Formula	Symmetry	Case	Theory	Remark	Result
tetragonal RuNbO$_4$	I4$_1$md	(110) surface, 9.6-Å-thick slab	HSE06	doubtful: it includes the strain energy of another functional's geometry	surface energy 1.21 J/m2
triclinic BiN$_9$	P$\bar{1}$	neutral Bi vacancy defect (Vac$_{Bi}$), 40-atom supercell	rVV10	-	calculated largest spacing between adjacent energy levels near the Fermi level 2.108 eV; calculated energy gap between occupied and unoccupied states 0.000 eV
hexagonal MoIr$_3$	P6$_3$/mmc	(10$\bar{1}$0) surface, 4.7-Å-thick slab	PET-MAD-S 1.6 (machine-learned potential)	-	surface energy 3.04 J/m2
Y3CBi	P4/mbm	(100) surface, 10.3 Å film	r²SCAN	-	work function φ 2.85 eV